DFT results

compound & space group & case & theory & lowest optical phonon at the zone centre (negative if imaginary) [cm⁻¹] \\
\hline
TiTaCu$_{6}$ & Pmm2, orthorhombic & - & PET-MAD-S 1.6 (machine-learned potential) & 90.16 \\
wurtzstannite AZTS & - & - & GGA-PBEsol & 30.97 \\
B2 MgAg & Pm-3m & +3% biaxial strain in the (001) plane & GGA-PBE & 180.5 \\
Mg$_{2}$Ag$_{3}$In$_{3}$ & P-6m2, hexagonal & - & PET-OMat-S (machine-learned potential) & 48.33 \\